First-principles data

When W4Mo5 (space group I4/mmm) is calculated with r²SCAN, the imaginary part of the interband dielectric function at 3 eV is 24 and the imaginary part of the interband dielectric function at 5 eV is 27. We ran r²SCAN+rVV10 on LaAsSe (space group P21/m) and found that its magnitude of e²qQ/h at the As site is 250 MHz, its highest ν_NQR(As) is 127 MHz, its main component Vzz of the EFG tensor at Se is -2.82 ×10²¹ V/m² and its ηQ(Se) is 0.78. When LaIr4Ge6 (space group I-42m) is calculated with r²SCAN, the average La Bader charge is 1.65 e, the average Ir Bader charge is -0.91 e and the average Ge Bader charge is 0.33 e. When Y3As2S (space group P-3m1) is calculated with r²SCAN, the maximum ρλ over the transport axes is 23.9 ×10⁻¹⁶ Ω m².